First-principles data

At the DFT-r2SCAN level, NiBaO3 [No. 166] shows a bulk elastic modulus of 108 GPa.
At the r2SCAN+rVV10 level, Ga2GeSiTe2 [No. 160] shows a bulk elastic modulus of 34 GPa.
According to DFT-r2SCAN, CsAlO4Te [No. 33] has a bulk elastic modulus of 13 GPa.
At the DFT-r2SCAN level, BiLa3O7 [No. 63] shows a bulk elastic modulus of 135 GPa.
According to DFT-r2SCAN, Ti6C5Sb [No. 160] has a bulk elastic modulus of 206 GPa.
According to r2SCAN+rVV10, AlCdBS4 [No. 82] has a bulk elastic modulus of 63 GPa.
According to DFT-r2SCAN, MgRbAs [No. 129] has a bulk elastic modulus of 27 GPa.
According to r2SCAN+rVV10, LaCsTe2 [No. 63] has a bulk elastic modulus of 28 GPa.